First-principles data

Task: estimate the r2SCAN+U result for LiFe2NbO6 (Fdd2, orthorhombic).
Answer: atomic volume 10.9 Å³ per atom

Task: estimate the r2SCAN meta-GGA result for VWB4 (P63mc).
Answer: calculated bandgap 0.00 eV

Task: estimate the r2SCAN meta-GGA result for (H3O)Cs3(SO4)2·H2O (P1).
Answer: atomic volume 16.1 Å³ per atom

Q: What does GGA-PBE give for Rb2AlCrO4 (C2, monoclinic)?
A: The atomic volume is 16.5 Å³ per atom.

When YSb (Fm-3m) is measured, the density is 5.97 g/cm³ (298 K) and the cohesive energy is 911 kJ/mol (heats of formation).
Task: estimate the r2SCAN meta-GGA result for NaCl-type YSb.
Answer: density 5.84 g/cm3, cohesion energy 4.73 eV per atom and density of states at the Fermi energy 0.108 per eV per atom

Q: What does PBEsol, harmonic give for HfAs2O7 (R-3, rhombohedral)?
A: The PBEsol frequency of the lowest zone-center optical mode (imaginary given as negative) is -48 1/cm, the highest zone-centre vibrational frequency in PBEsol neglecting LO–TO splitting is 994 1/cm, the lowest cell-doubling zone-boundary phonon frequency from PBEsol (imaginary frequencies given as negative) is -98 1/cm, the GGA-PBEsol frequency of the leading phonon instability (negative, 0 if absent) is -98 1/cm and the maximum phonon frequency (PBEsol) is 1037 1/cm.

Q: What does GGA-PBE give for elpasolite K2NaAlH6?
A: The atomic volume is 13.4 Å³ per atom.

In the lab, PbBi2Se4 (R-3m) shows a band gap of 0.32 eV.
Q: What does HSE06 with spin-orbit coupling give for PbBi2Se4 (R-3m, rhombohedral)?
A: The HSE06 band gap including spin-orbit coupling is 0.22 eV, the HSE06 spin splitting at the valence band maximum is 0.000 meV, the Rashba parameter at the valence band maximum (HSE06) is 0.00 eV Å, the CBM spin splitting (HSE06) is 0.000 meV, the CBM Rashba splitting coefficient calculated with HSE06 is 0.00 eV Å and the HSE06 VBM valley splitting is 0.000 meV.

Q: What does HSE06 hybrid DFT give for La4BiO4Br (Cmmm, orthorhombic)?
A: The calculated min. direct gap is 2.42 eV.

Task: estimate the r2SCAN+U result for TiV2O7 (P21/m, monoclinic).
Answer: enthalpy of formation -2.49 eV per atom

In the lab, Li3BN2 (α, tetragonal, P42212) shows a density of 1.747 g/cm³ (calculated from X-ray cell).
Q: What does r2SCAN meta-GGA give for Li3BN2 (I-42d, tetragonal)?
A: The density is 2.44 g/cm3, the formation energy with respect to competing phases is 395 meV/atom and the cohesion energy is 3.98 eV per atom.

Task: estimate the r2SCAN meta-GGA result for B2 PdBe.
Answer: enthalpy of formation -0.58 eV per atom

Task: estimate the r2SCAN+U result for Fe8Si3O16 (Cm, monoclinic).
Answer: enthalpy of formation -2.06 eV per atom

Q: What does r2SCAN meta-GGA give for SrNi2O4Br (P21/m, monoclinic)?
A: The atomic volume is 16.0 Å³ per atom.

Q: What does r2SCAN meta-GGA give for Mg4TlAs3 (P4/mmm, tetragonal)?
A: The atomic volume is 24.9 Å³ per atom.

Q: What does PBE+U give for FeRhO3 (P63/mmc, hexagonal)?
A: The atomic volume is 11.0 Å³ per atom.